First-principles data

BiSn3InAu3 [Pmmm]
functional: DFT-PBEsol
E_form: -0.1 eV atom⁻¹

Sn6Ba [Cmcm]
functional: DFT-r2SCAN
calculated bandgap energy: 0.0 eV

Al2ZnTa [P4/mmm]
functional: MACE-MPA-0 (machine-learned potential)
mean atomic volume: 16 Å3/atom

LiCu3 [Pm-3m]
functional: r2SCAN-L
mean atomic volume: 12 Å3/atom

Al2Hg2Y [I4/mmm]
functional: DFT-HSE06
C33: 170.8 GPa
C44: 47.48 GPa
Poisson's ratio (Voigt–Reuss–Hill average): 0.272
polycrystalline longitudinal sound velocity: 4.148 km s⁻¹
transverse sound velocity vt of the polycrystalline aggregate: 2.323 km s⁻¹
θD^el: 277.5 K

Al6CuAgNi2 [P3m1]
functional: rSCAN
DOS near EF (about ±0.2 eV): 0.189 states/eV per atom

VLiC2O6 [R-3]
functional: HSEsol
max. atomic spin moment ms: 1.694 μB

Bi2Fe [I4/mcm], parallel spins
functional: DFT (LDA)
DOS near EF (about ±0.4 eV): 0.940 states/eV per atom
spin polarization near the Fermi level: -63.97 %
max. atomic spin moment ms: 2.432 μB